First-principles data

DFT-r2SCAN predicts that the (105) surface of SmFe2Ge2 (No. 139) has a WF of 3.71 eV.
DFT-r2SCAN predicts that the (021) surface of Sc6O5 (No. 12) has a WF of 3.12 eV.
DFT-r2SCAN predicts that the (10-10) surface of Nd2Zn6Ge3 (P-62m) has a WF of 3.49 eV.
r2SCAN+rVV10 gives the (10-11) surface of CdSn2As2 (R-3m) a WF of 4.68 eV.
DFT-r2SCAN gives the (110) surface of Cu2BeGeTe4 (No. 82) a WF of 5.19 eV.
DFT-r2SCAN predicts that the (11-20) surface of CoCu3Al6 (No. 156) (without spin polarization) has a WF of 4.69 eV.
DFT-r2SCAN predicts that the (114) surface of eta-manganese(II) nitride has a WF of 3.74 eV.
DFT-r2SCAN predicts that the (001) surface of La2NiN3 (No. 71) has a WF of 2.57 eV.
DFT-r2SCAN gives the (331) surface of Pa2Os6B (No. 225) a WF of 4.20 eV.
DFT-r2SCAN gives the (001) surface of Ce2Sb (No. 139) a WF of 2.30 eV.
DFT-r2SCAN predicts that the (11-20) surface of NiAs-type PtSn (P63/mmc) has a WF of 4.64 eV.
DFT-r2SCAN predicts that the (010) surface of Y2HgTe (No. 63) has a WF of 3.31 eV.
DFT-r2SCAN gives the (210) surface of ordered ScIn0.5Al0.5 (No. 225) a WF of 3.67 eV.
DFT-r2SCAN predicts that the (103) surface of YMg2In3 (No. 47) has a WF of 3.80 eV.
DFT-r2SCAN gives the (11-20) surface of Cu3In (No. 194) a WF of 4.33 eV.
DFT-r2SCAN gives the (010) surface of Zr3Mn4Ge4 (No. 71) a WF of 3.74 eV.
DFT-r2SCAN gives the (10-11) surface of Ti6ON (P-31c) a WF of 3.22 eV.
DFT-r2SCAN gives the (101) surface of La2GeAs (No. 63) a WF of 3.08 eV.
DFT-r2SCAN predicts that the (110) surface of Ti2GaGe3 (Amm2) has a WF of 4.28 eV.
DFT-r2SCAN gives the (130) surface of Ba2AlGe2 (No. 72) a WF of 2.30 eV.
DFT-r2SCAN predicts that the (411) surface of V-phase Ti4Ni4Si7 (without spin polarization) has a WF of 4.72 eV.
DFT-r2SCAN gives the (101) surface of ZrTi4C5 (C2/m) a WF of 4.46 eV.
DFT-r2SCAN gives the (11-20) surface of Sc4ZnAl3 (No. 166) a WF of 3.93 eV.
r2SCAN+D4 gives the (01-15) surface of La2Ge2Se (No. 166) a WF of 3.11 eV.
DFT-r2SCAN gives the (310) surface of Sc5CS4 (No. 87) a WF of 2.76 eV.
DFT-r2SCAN predicts that the (11-20) surface of Mg3MnNi8 (No. 160) has a WF of 4.14 eV.
DFT-r2SCAN predicts that the (131) surface of Co3Ga2Ge (No. 65) has a WF of 4.68 eV.
DFT-r2SCAN gives the (104) surface of Sc5Ag3 (P4/mmm) a WF of 3.63 eV.
DFT-r2SCAN gives the (104) surface of Sc4OsPt3 (No. 123) a WF of 3.94 eV.
DFT-r2SCAN gives the (211) surface of TiW3 (No. 225) a WF of 4.08 eV.
DFT-r2SCAN gives the (0001) surface of Nb2Ga4C5 (No. 166) a WF of 3.50 eV.
DFT-r2SCAN gives the (310) surface of Ti5Te4 (No. 87) a WF of 4.01 eV.